Simulation summary

When free-standing 2H-MoSe2 monolayer with an adsorbed Li atom is calculated with DFT-HSE06 (remark: depends on the cell's size; not checked against measurements), the formation enthalpy of the neutral defect with respect to bcc Li is 0.07 eV.

When the monoclinic polymorph of ZrO2 (space group P21/c) (epitaxially strained to the (001) plane of the polar phase at -2% biaxial strain, in its own lowest-energy orientation) is calculated with DFT-PBEsol (remark: not checked against measurements), the total energy difference with respect to the Pca2_1 ferroelectric film is -42.6 meV per formula unit.

When an isolated pair of neutral Cl and Ar atoms (lowest electronic state found, relative to the separate atoms) is calculated with scalar-relativistic Hartree-Fock (remark: not checked against measurements), the V(r = 1.6 Å) is 11.05 eV, the V(r = 1.8 Å) is 5.894 eV, the V(r = 2 Å) is 3.138 eV, the V(r = 2.2 Å) is 1.667 eV, the V(r = 2.4 Å) is 0.878 eV and the V(r = 2.6 Å) is 0.457 eV.

When a bilayer of α-In2Se3-type In2S3 (fourfold side down) in AbBcA BcCaB stacking (stacking written from the bottom layer up, anion sites capitalized) is calculated with rev-vdW-DF2 with spin-orbit coupling (remark: not checked against measurements; rough, as the gap is nearly or fully closed; a layer's own planes slip at some shifts, so it may keep its form only by symmetry), the valence band edge position EV relative to E_vac above the slab (at 0.29 of the path from Γ to M) is -7.186 eV, the layer 1 character of the valence-band maximum (bottom layer = 1) is 0.00 %, the layer 2 character of the valence-band maximum (bottom layer = 1) is 100 %, the EC(Γ) − E_vac,top is -7.181 eV, the layer-projected weight of the conduction band minimum (CBM) on layer 1 from the bottom is 90 % and the layer-projected weight of the conduction band minimum (CBM) on layer 2 from the bottom is 10 %.

When the aqueous equilibrium [VO2(H3PO4)(H2O)3]⁺ ⇌ [VO2(H2PO4)(H2O)3] + H⁺ (ligand, in any protonation state: phosphate) is calculated with ωB97M-V/SMD//B3LYP-D4 with no outer waters and a literature proton hydration energy (remark: this method missed its lab check; the method's mean absolute error on like measurements is 4.1 log units), the acid ionization constant (pK_a) at 25 °C is -6.2 and the standard reaction free energy ΔG° at 25 °C is -35.3 kJ/mol.

We ran PBEsol ΔSCF on r2SCAN+rVV10 geometries on a Si atom (in SiH2; bonded to 2 H, and to 2 Si and Ni of the surface) of reacted SiH3 (split into SiH2 (on Ni and Si) and H (on Si)) on bare NiSi(010), in the setting Pnma, whose b is the shortest axis (coverage 0.89 per nm²) (remark: its lab check passed, but had no case like this; the thin slab distorts; the surface is metastable, as it has a lower form; other products may be lower) and found that its Si 2p3/2 XPS peak position on a Fermi-referenced binding-energy scale calibrated with one measured line is 99.56 eV and its Si 2p3/2 binding energy shift relative to the substrate peak is -0.20 eV.

We ran PBEsol + defect scattering theory on interstitial H in RuAl in Pm-3m (remark: not checked against measurements) and found that its Δρ0/c in the dilute limit is 0.612 μΩ cm per at.%.

We ran ωB97X-D3(BJ) on gaseous Ru(OSi(OH)3)(EtCp) and found that its net dipole moment is 1.57 D.

When TiO2:La,H (rutile, 2 La_Ti + 2 H_i in 8 f.u.) (lowest-energy config. found, stress = 0, SG P1, ideal rutile axes, a ≤ b) is calculated with DFT-PBEsol (remark: the same calculation in r2SCAN+rVV10 missed its lab check; the rutile cell is probably only metastable; the rutile cell is partly reconstructed; functionals disagree on whether it's polar; the cell is polar, so this may be a frozen ferroelectric's response; undoped rutile TiO2 comes out much too soft), the soft-mode wavenumber along a is 143 cm-1, the ω_soft (E ∥ b) is 133 cm-1, the c-axis soft-mode frequency is 231 cm-1, the proportion of the ionic dielectric response along a arising from the soft phonon is 0.12, the soft-mode share of the b-axis lattice permittivity is 0.10 and the soft-mode fraction of the ionic dielectric constant along c is 0.11.

We ran HSE06 (relaxed in HSE06) on a single Cl-for-O substitution in an amorphous oxide with cation composition In:Ga:Zn = 3:1:1 (3-fold O site, pre-defect bonds to In of 2.06/2.06/2.17 Å) (remark: a learned potential made the glass; not checked against measurements; one site in one model; includes a lasting rearrangement of the glass) and found that its (+1/-1) thermodynamic transition level below the conduction band edge is -0.60 eV.

When SiMe3Cl adsorbed on Ru(0001), with a full layer of H in fcc hollows (molecularly adsorbed at 0.99 per nm²) is calculated with RPA@PBEsol//r2SCAN+rVV10 (remark: not checked against measurements), the adsorption energy, negative when adsorption is favourable is -0.31 eV.

When the (C_O + V_O) complex in monoclinic gallium oxide (charge +1, spin 1/2, on the O site with 3 Ga at a mean 1.91 Å and the O site with 4 Ga at a mean 2.01 Å, about Cs symmetry, nucleus: O with 3 Ga at 1.82 to 1.96 Å, 2.82 Å from the atom with the most spin, mean of 2 alike) is calculated with DD-PBE0 on HSE06 geometries (remark: this charge is never the stable one), the isotropic ¹⁷O HFCC is -26.4 MHz, the ¹⁷O anisotropic HFCC A_aniso (A∥ = A_iso + 2A_aniso) is -3.84 MHz, the CQ(¹⁷O) is 6.54 MHz and the N↑ − N↓ in the atom's Voronoi cell is 0.025 electrons.

When the cleavage of the Si–Si bond in the Si cluster model SiH2(OH)-SiH3 by HF in water (with 3 extra explicit water molecules and 1 M etchant, via an associative route) is calculated with LC-ωPBE-D3(BJ)/SMD//B3LYP-D4 (remark: this method missed its lab check), the Gibbs free energy of activation ΔG‡ at 25 °C for the greatest climb from the reactants or any previously reached minimum is 99.1 kJ/mol and the common logarithm of the transition-state theory (TST) rate per bond per second in 1 molar etchant at 25 °C is -4.6.

When Co 6-mer on clean Si(100) reconstructed p(2×2) with buckled dimers (energetically preferred flat adsorption geometry) is calculated with r2SCAN+rVV10 (remark: an atom lies within the surface; its magnetic state differs between methods; the flat form isn't level), the shortest intracluster Co–Co distance is 2.32 angstrom, the shortest bond length to surface Si is 2.22 angstrom, the net Hirshfeld spin moment of the cluster is 8.4 Bohr magnetons and the binding energy of the cluster to the surface, relative to the free cluster in the same frozen geometry (positive if bound) is 13.82 eV.

We ran DFT-r2SCAN on nitrogen diffusing interstitially in tetragonal titanium trialuminide in I4/mmm (at the energy maximum along the (001) in-plane migration path, 3 Al and 1 Ti around N) and found that its lower vibrational energy ħω of N perpendicular to the migration path (host atoms fixed) is 64 meV and its vibrational quantum of N for the higher of two modes orthogonal to the reaction coordinate (rigid host) is 80 meV.

When Si-doped antipolar orthorhombic Pbca Hf0.5Zr0.5O2 with 6.25% of the cation sites occupied by Si (εxx = εyy = +3% referred to the polar phase's (111) plane, this phase's own lowest-energy orientation, one SQS realization, Hf15Zr15Si2O64) is calculated with DFT-r2SCAN (remark: not checked against measurements), the smallest pseudocubic lattice constant is 5.102 angstrom, the intermediate-length cell edge in the pseudocubic setting is 5.132 angstrom and the longest cell edge in the pseudocubic setting is 5.292 angstrom.